Computed values

| Formula | Space group | Functional | Result |
|---|---|---|---|
| Cs<sub>2</sub>KNpF<sub>6</sub> | #166 | r2SCAN+U | neptunium 5f occupation number per atom 4.2; occupied Np 5f band center relative to the valence band maximum -0.26 eV; fluorine 2p occupation number per atom 5.6; occupied F 2p band center relative to the valence band maximum -5.77 eV |
| YNiGa<sub>3</sub> | #62 | r2SCAN | gallium 4p occupation number per atom 2.2; DOS-weighted average of E − E<sub>F</sub> over occupied Ga 4p states -3.39 eV |
| Rh13Al2 | P-1 | r2SCAN | rhodium 4d occupation number per atom 8.2; DOS-weighted average of E − E<sub>F</sub> over occupied Rh 4d states -3.00 eV; aluminum 3p occupation number per atom 2.1; DOS-weighted average of E − E<sub>F</sub> over occupied Al 3p states -4.04 eV |
| LuNiGe3 | Cmmm | r2SCAN | lutetium 5d occupation number per atom 2.3; DOS-weighted average of E − E<sub>F</sub> over occupied Lu 5d states -3.28 eV; lutetium 4f occupation number per atom 14; DOS-weighted average of E − E<sub>F</sub> over occupied Lu 4f states -5.43 eV; nickel 3d occupation number per atom 8.9; DOS-weighted average of E − E<sub>F</sub> over occupied Ni 3d states -2.77 eV |
| RaSrF<sub>4</sub> | #141 | r2SCAN | fluorine 2p occupation number per atom 5.8; occupied F 2p band center relative to the valence band maximum -0.89 eV |
| Nb<sub>3</sub>Ru<sub>4</sub>Al | #123 | r2SCAN | niobium 4d occupation number per atom 4.0; DOS-weighted average of E − E<sub>F</sub> over occupied Nb 4d states -3.34 eV; ruthenium 4d occupation number per atom 7.3; DOS-weighted average of E − E<sub>F</sub> over occupied Ru 4d states -3.17 eV; aluminum 3p occupation number per atom 2.1; DOS-weighted average of E − E<sub>F</sub> over occupied Al 3p states -4.03 eV |
| Ca<sub>2</sub>Ti<sub>6</sub>O<sub>11</sub>N<sub>2</sub> | #8 | r2SCAN | titanium 3d occupation number per atom 2.0; occupied Ti 3d band center relative to the valence band maximum -3.26 eV; oxygen 2p occupation number per atom 5.0; occupied O 2p band center relative to the valence band maximum -2.91 eV; nitrogen 2p occupation number per atom 4.1; occupied N 2p band center relative to the valence band maximum -1.41 eV |
| BaV<sub>10</sub>O<sub>17</sub> | #15 | r2SCAN+U | barium 5p occupation number per atom 5.9; occupied Ba 5p band center relative to the valence band maximum -12.63 eV; vanadium 3d occupation number per atom 3.1; occupied V 3d band center relative to the valence band maximum -2.76 eV; oxygen 2p occupation number per atom 5.0; occupied O 2p band center relative to the valence band maximum -4.57 eV |